Task: estimate the r²SCAN result for NaAcGeS4 (P2_1, monoclinic).
Answer: calculated bandgap 3.09 eV

Q: What does DD-r²SCANH with spin-orbit coupling give for rock-salt AgBr (Fm-3m)?
A: The calculated bandgap is 2.55 eV.
Experiment gives it a band gap of 2.8 eV (probably from optical gap).